Simulation summary

compound; case; theory; remark; result
a-InGaZnO4 model prepared by cooling at 270 K/ps; "O atom (bonded to 3 Ga; 3.94 Å from the defect) at interstitial H (charge -1; as a hydroxyl; nearest metals In at 2.6 Å, In at 2.7 Å, Ga at 2.8 Å, In at 2.8 Å and In at 3.0 Å)"; DFT (r2SCAN); "such values missed their lab check; a learned potential made the glass; metals trap two of the electrons, and in HSE06 such forms are almost never as stable as charge +1; includes a lasting rearrangement of the glass"; "oxygen-17 quadrupolar coupling C_Q 5.58 MHz; η (EFG) 0.36"
amorphous mixed oxide of indium, gallium and zinc in the atomic proportions 5:1:3; "O atom (of a hydroxyl; neighbours Zn at 2.25 Å (which has 5 O), In at 2.33 Å (6 O), In at 2.48 Å (5 O); H at 0.969 Å; 0.97 Å from the defect) at interstitial H (charge +1; as a hydroxyl; nearest metals Zn at 2.6 Å, In at 2.8 Å, Zn at 2.8 Å, In at 2.9 Å and Ga at 3.0 Å)"; LAK on r2SCAN geometries; "such values missed their lab check; a learned potential made the glass; includes a lasting rearrangement of the glass"; "oxygen-17 quadrupolar coupling C_Q -7.04 MHz; η (EFG) 0.49"
amorphous mixed oxide of indium, gallium and zinc in the atomic proportions 2:1:2; "O atom (bonded to 2 In and 2 Zn; 3.67 Å from the defect) (the higher in coupling of 2 such) at interstitial H (charge -1; as H on metal; nearest metals Zn at 1.6 Å, In at 2.0 Å, Zn at 2.8 Å, Zn at 3.5 Å and Zn at 3.6 Å)"; HSE06 on r2SCAN geometries; "such values missed their lab check; a learned potential made the glass; usually not the lowest form at this charge"; oxygen-17 quadrupolar coupling C_Q 3.67 MHz
amorphous In-Ga-Zn oxide (In:Ga:Zn = 1:1:2); O atom (bonded to 1 Ga and 2 Zn at 1.81 to 1.93 Å), defect-free, quenched sample 5; LAK on r2SCAN geometries; "such values missed their lab check; a learned potential made the glass"; oxygen-17 quadrupolar coupling C_Q 3.34 MHz